PET-OMat-S (machine-learned potential) gives Na on the Pt site (Na_Pt) in moncheite (PtTe2) (1 of 9 replaced) a substitutional energy of 1.35 eV. LDA gives a nanosheet of ordered Hf0.75Zr0.25S2 (R-3m) (2-layer-thick film) a cleavage energy E_cl of 0.19 J/m². r2SCAN predicts that Rb2WClI2Br3 (Fmm2) has a ΔH_f of -1.22 eV atom⁻¹. PBEsol gives the (100) surface of BaCaLa (P4/nmm) (9.8 Å film) a mean density of states in a window of roughly ±0.2 eV centred on E_F of 1.716 states/eV per atom.